With PET-OMAD-S (machine-learned potential), we obtain for Ba3LaAg4 (R-3m) a G_Hill of 11.35 GPa, a Young's modulus E in the Hill approximation of 30.33 GPa, an elastic modulus C11 of 49.05 GPa, an elastic modulus C12 of 23.75 GPa, an elastic modulus C13 of 22.01 GPa and an elastic modulus C33 of 43.90 GPa.